DFT results

With r2SCAN, we obtain for La2Ni4AlSi3 (P-4m2) a mass density of 6.33 g/cm3, a ΔE vs. competing phases of 15 meV/atom, a cohesive energy (E$_{coh}$) of 5.14 eV atom⁻¹ and a D(E$_{F}$) of 0.68 per eV per atom.
With r2SCAN, we obtain for orthorhombic Ca1 In1 Pd1 (#62) a mass density of 6.39 g/cm3, a ΔE vs. competing phases of -26 meV/atom, a cohesive energy (E$_{coh}$) of 3.63 eV atom⁻¹ and a D(E$_{F}$) of 0.44 per eV per atom.